[HSE06 on r2SCAN geometries] amorphous InGaZnO₄ quenched at 270 K/ps, metal with the most spin at an O vacancy holding one H (charge 0; with one electron trapped on metals) (remark: not checked against measurements; a learned potential made the glass; this method's Ga and In couplings were 30 to 70% too small in two measured radicals; the isotropic part lacks core polarization; such forms are almost never the stable ones; some sites may ionize in a larger cell; some sites aren't minima in HSE06): isotropic ¹¹⁵In hyperfine coupling (mean over 8 sites where that is In) = 5477 MHz, isotropic part of the ¹¹⁵In hyperfine tensor (lowest across 8 sites where the atom concerned is In) = 3361 MHz, ¹¹⁵In contact hyperfine constant (max over sites where that atom is In, N = 8) = 7475 MHz, scatter (1σ) of the isotropic ¹¹⁵In hyperfine coupling (over 8 sites where that is In) = 1355 MHz, isotropic ¹¹⁵In hyperfine coupling (mean over the 3 sites where it's bonded to 3 O) = 5350 MHz, isotropic ¹¹⁵In hyperfine coupling (mean over the 3 sites where it's bonded to 4 O) = 6670 MHz